First-principles data

Task: estimate the r²SCAN result for Ti4IrPd (space group P4/mmm).
Answer: nearest neighbours (Ti–Ir) 2.69 Å and nearest neighbours (Ti–Pd) 2.73 Å